With PBEsol, we obtain for Sn substituting for Cu in Ir4Cu3O12 in Im-3 (1 in 6) a density of states within about 0.4 eV of the Fermi level of 0.657 states/eV per atom.
With HSE06, we obtain for a (100)-oriented slab of Ga5Mn2 (film thickness ~9 Å) a density of states within about 0.2 eV of the Fermi level of 0.346 states/eV per atom, a spin polarisation near the Fermi level of -16.36 % and a largest spin moment on one atom of 3.887 μB.